r2SCAN+U fit to orders gives NaFeO2 [Fd-3m, No. 227] (transition: Néel) a paramagnetic Curie temperature θp by total-energy mapping of magnetic orders of 7 K. r2SCAN+U fit to orders gives NiPdF4 [I4_1md, No. 109] a paramagnetic Curie temperature θp by total-energy mapping of magnetic orders of -214 K and a mean-field T_N from exchange constants fitted to magnetic orderings of 167 K.